Calculated properties

K₂SnAs₂ (C2/c, monoclinic), substitutional Sb impurity at the Sn site, 1-in-6 replacement; HSE; calculated largest spacing between adjacent energy levels near the Fermi level: 0.760 eV; calculated gap between the highest occupied and lowest unoccupied levels: 0.517 eV; total magnetization of the cell: 1 μB; largest single-site spin moment (m_max): 0.088 μB
half-Heusler MgPtSb, (110) face, 11.2 Å thick film; GGA-PBEsol; E_vac − E_F: 4.16 eV